PBEsol run on Fe6 Ge1 Si1 (No. 123), magnetic ordering: ferromagnetic finished: magnetic moment = 1.25 μB/atom